{"formula": "Ga6N2SbAs3", "sg": "P1", "xc": "DFT-PBEsol", "bulk modulus B [GPa]": 83}
{"formula": "ZnAgIn2", "sg": "Pm", "xc": "PET-OMAD-S (machine-learned potential)", "bulk modulus B [GPa]": 60}
{"formula": "PtW", "sg": "Pmma", "xc": "DFT (LDA)", "bulk modulus B [GPa]": 341}
{"formula": "Ba3Se2Te", "sg": "P-3m1", "xc": "N12", "bulk modulus B [GPa]": 34}
{"formula": "BiHgBaK", "sg": "F-43m", "xc": "PET-MAD-S 1.6 (machine-learned potential)", "bulk modulus B [GPa]": 22}
{"formula": "Au2RbCs3Sb2", "sg": "Pm", "xc": "MACE-MPA-0 (machine-learned potential)", "bulk modulus B [GPa]": 14}
{"formula": "Ti2Hf2O", "sg": "P-3m1", "xc": "DFT-HSE06", "bulk modulus B [GPa]": 146}
{"formula": "BiHgCsF6", "sg": "P3", "xc": "DFT-PBEsol", "bulk modulus B [GPa]": 58}
{"formula": "Ga3SeP2", "sg": "Immm", "xc": "DFT-PBEsol", "bulk modulus B [GPa]": 91}
{"formula": "Nb2TaTi", "sg": "Fm-3m", "xc": "DFT (LDA)", "bulk modulus B [GPa]": 177}
{"formula": "Hf4N", "sg": "Pm-3m", "xc": "DFT-r2SCAN", "bulk modulus B [GPa]": 156}
{"formula": "RbSbTe2", "sg": "R-3m", "xc": "DFT-PBEsol", "bulk modulus B [GPa]": 28}
{"formula": "SnOsNbLi", "sg": "F-43m", "xc": "rev-vdW-DF2", "bulk modulus B [GPa]": 164}
{"formula": "Co4CuFeSc2C2", "sg": "I4/mmm", "xc": "DFT-HSE06", "bulk modulus B [GPa]": 222}
{"formula": "AlInMgO4", "sg": "R3m", "xc": "DFT-PBEsol", "bulk modulus B [GPa]": 167}
{"formula": "MoGe2C3", "sg": "P3m1", "xc": "PET-OMat-S (machine-learned potential)", "bulk modulus B [GPa]": 176}
{"formula": "RhTi2N", "sg": "R-3m", "xc": "PET-OMat-S (machine-learned potential)", "bulk modulus B [GPa]": 204}
{"formula": "CaSbAsO6", "sg": "P312", "xc": "DFT-PBEsol", "bulk modulus B [GPa]": 113}
{"formula": "ScLa4", "sg": "R-3m", "xc": "DFT-PBEsol", "bulk modulus B [GPa]": 30}
{"formula": "La2GaAl2Ge", "sg": "P-6m2", "xc": "HISS+SOC", "bulk modulus B [GPa]": 77}
{"formula": "Mg5CaAs4", "sg": "P-3m1", "xc": "DFT-PBEsol", "bulk modulus B [GPa]": 55}
{"formula": "Pb2FeKO6", "sg": "R3", "xc": "MACE-MPA-0 (machine-learned potential)", "remark": "not the ground state; doubtful: it relaxed to a cell whose proportions differ from the given one's by over 8%", "bulk modulus B [GPa]": 83}
{"formula": "Cs3SO4F", "sg": "P-43m", "xc": "PBEsol+D4", "bulk modulus B [GPa]": 28}
{"formula": "ZnY2GeN4", "sg": "I-4", "xc": "DFT-PBEsol", "bulk modulus B [GPa]": 135}
{"formula": "Ag2BaCl8", "sg": "I422", "xc": "DFT-PBEsol", "bulk modulus B [GPa]": 15}
{"formula": "AgCu2AuSn2", "sg": "I4mm", "xc": "DFT-PBEsol", "bulk modulus B [GPa]": 100}
{"formula": "Ga4P2AsSb", "sg": "Pmm2", "xc": "GFN1-xTB (tight binding)", "bulk modulus B [GPa]": 63}
{"formula": "Ti4AsSiN2", "sg": "P-6m2", "xc": "DFT-PBEsol", "bulk modulus B [GPa]": 190}
{"formula": "ZnPb2O2Br2", "sg": "C2/m", "xc": "rVV10", "bulk modulus B [GPa]": 43}
{"formula": "SnY2CaO", "sg": "P4/mmm", "xc": "DFT-PBEsol", "bulk modulus B [GPa]": 81}
{"formula": "Ca2In2O5", "sg": "I-42m", "xc": "DFT-PBEsol", "bulk modulus B [GPa]": 110}
{"formula": "Pb4SrSe4S", "sg": "Immm", "xc": "MACE-MPA-0 (machine-learned potential)", "bulk modulus B [GPa]": 45}